Computed values

SevenNet-0 (machine-learned potential) run on YScIn in P3m1, trigonal, periodic 2/2 multilayer finished: incompressibility = 56 GPa